Computed values

At the r²SCAN+rVV10 level, Mg3Te2Se [Cc, No. 9] (anion: Se) shows a reaction energy for hydrolysis to H2Se of -0.40 eV per H₂O. At the r²SCAN level, zinc-blende BeSe (anion: Se) shows a reaction energy for hydrolysis to H2Se of -1.51 eV per H₂O. At the r²SCAN+rVV10 level, Mg6Se5S [C2/m, No. 12] (anion: Se) shows a reaction energy for hydrolysis to H2Se of -0.40 eV per H₂O.